{"compound": "Mn3InC", "space_group": "Pm-3m, cubic", "system": "without spin polarization", "method": "DFT (r2SCAN)", "DOS within ~0.4 eV of EF [states/eV per atom]": 1.509}
{"compound": "La3TiAl2O9", "space_group": "P4/mmm, tetragonal", "system": "+1% (001) biaxial strain", "method": "DFT (PBE)", "DOS within ~0.4 eV of EF [states/eV per atom]": 0.166, "spin polarization around the Fermi energy [%]": 39.64, "largest atomic spin magnetic moment [μB]": 0.611}
{"compound": "ZrMnSi", "space_group": "Pnma, orthorhombic", "system": "AFM, alternating (010) planes", "method": "DFT (PBE)", "DOS within ~0.4 eV of EF [states/eV per atom]": 0.698, "largest atomic spin magnetic moment [μB]": 2.101}
{"compound": "VReS4", "space_group": "P-3m1", "method": "PBE+D3(BJ)", "DOS within ~0.4 eV of EF [states/eV per atom]": 0.687, "spin polarization around the Fermi energy [%]": -6.20, "largest atomic spin magnetic moment [μB]": 0.540}
{"compound": "HfZrSi3Ge", "space_group": "Cm, monoclinic", "method": "optB88-vdW", "DOS within ~0.4 eV of EF [states/eV per atom]": 0.298}
{"compound": "WMo2ReS8", "space_group": "P-6m2, hexagonal", "system": "uniaxial strain ε = +1% along [11-20]", "method": "PW91", "DOS within ~0.4 eV of EF [states/eV per atom]": 0.257}
{"compound": "Ti4CoNi3Si4", "space_group": "Pm, monoclinic", "system": "+2% biaxial strain parallel to (001), zero out-of-plane strain", "method": "DFT (PBE)", "DOS within ~0.4 eV of EF [states/eV per atom]": 0.685, "strain energy per atom [meV per atom]": 11.79, "⟨σ∥⟩ (tension positive) [GPa]": 7.113}
{"compound": "SnSi2", "space_group": "P3m1, trigonal", "method": "DFT (PBE)", "DOS within ~0.4 eV of EF [states/eV per atom]": 0.164}
{"compound": "CoNi3Si8", "space_group": "R-3m", "system": "+2% uniaxial strain along [100]", "method": "DFT (LDA)", "DOS within ~0.4 eV of EF [states/eV per atom]": 0.216, "strain energy per atom [meV per atom]": 2.602, "axial stress under uniaxial loading (tensile positive) [GPa]": 3.612}
{"compound": "Mn3NiCu2Al6", "space_group": "P2/m", "system": "at 4.5 GPa", "method": "DFT (PBEsol)", "DOS within ~0.4 eV of EF [states/eV per atom]": 0.468, "spin polarization around the Fermi energy [%]": -20.03, "largest atomic spin magnetic moment [μB]": 2.030}
{"compound": "WMoN2", "space_group": "R3", "system": "+2.4% biaxial strain in the (11-20) plane, other dimensions held", "method": "DFT (PBEsol)", "DOS within ~0.4 eV of EF [states/eV per atom]": 0.489, "⟨σ∥⟩ (tension positive) [GPa]": 20.85}
{"compound": "Hg-1223 (HgBa2Ca2Cu3O8)", "method": "DFT (LDA)", "remark": "doubtful", "DOS within ~0.4 eV of EF [states/eV per atom]": 0.161}